Si on Ga's site with added H near the interface of pseudomorphic Al0.25Ga0.75N on GaN(0001), 3.6 Å into the GaN from interface 1, the Ga face, (0001), of GaN against Al0.25Ga0.75N by hybrid DFT (HSE06) (remark: one site in one model; not checked against measurements) => H binding energy, interstitial reference 5.3 Å into the GaN (positive = bound), n-type limit with EF at the GaN CBM 0.67 eV